Calculated properties

DFT-PBEsol gives orthorhombic N2 Ta1 W1 (space group Pmm2, orthorhombic) a DOS near E<sub>F</sub> (about ±0.2 eV) of 0.385 states/eV per atom and an average electron speed at the Fermi level of 5.158 10⁵ m/s. rSCAN gives tetragonal Hf1 N2 Nb1 (space group P4/mmm, tetragonal) a DOS near E<sub>F</sub> (about ±0.2 eV) of 0.427 states/eV per atom and an average electron speed at the Fermi level of 8.354 10⁵ m/s. AM05 predicts that cubic ordered Ga<sub>0.5</sub>Al<sub>0.5</sub> (space group Pm-3m, cubic) has a DOS near E<sub>F</sub> (about ±0.2 eV) of 0.403 states/eV per atom and an average electron speed at the Fermi level of 16.08 10⁵ m/s. DFT-PBE predicts that rhombohedral Co3 Pd1 Si4 (space group R3, rhombohedral) has a DOS near E<sub>F</sub> (about ±0.2 eV) of 0.436 states/eV per atom.